Computed values

Compound & System & Method & Result \\
\hline
wurtzite AlN & point defect Pd_Al, charge -1, spin 1, about Cs symmetry, nucleus: N with 3 Al at 1.81 to 1.85 Å and 1 Pd at 2.14 Å, 2.14 Å from the atom with the most spin, mean of 2 alike & hybrid DFT (HSE06) & isotropic ¹⁴N hyperfine coupling a 3.80 MHz; axial ¹⁴N hyperfine coupling b (A∥ = a + 2b) 2.29 MHz; quadrupole coupling eQVzz/h of ¹⁴N 1.06 MHz; field-gradient asymmetry η 0.38; net spin on the atom (in its Voronoi cell) 0.116 electrons; net s spin on the atom (in its PAW sphere) 0.004 electrons \\
c-BN & C_N–V_B complex, charge -1, spin 1/2, about Cs symmetry, nucleus: N with 4 B at 1.56 to 1.59 Å, 2.48 Å from the atom with the most spin, mean of 2 alike & hybrid DFT (HSE06) & isotropic ¹⁴N hyperfine coupling a 5.54 MHz; axial ¹⁴N hyperfine coupling b (A∥ = a + 2b) 1.95 MHz; quadrupole coupling eQVzz/h of ¹⁴N 0.05 MHz; net spin on the atom (in its Voronoi cell) 0.030 electrons; net s spin on the atom (in its PAW sphere) 0.002 electrons; net p spin on the atom (in its PAW sphere) 0.024 electrons \\
α-GaN & point defect Ag_Ga, charge -1, spin 1/2, about C3v symmetry, nucleus: N with 4 Ga at 1.94 to 1.96 Å, 3.04 Å from the atom with the most spin, mean of 3 alike & DD-PBE0 on HSE06 geometries & isotropic ¹⁴N hyperfine coupling a 2.94 MHz; axial ¹⁴N hyperfine coupling b (A∥ = a + 2b) 1.15 MHz; quadrupole coupling eQVzz/h of ¹⁴N 0.08 MHz; net spin on the atom (in its Voronoi cell) 0.020 electrons \\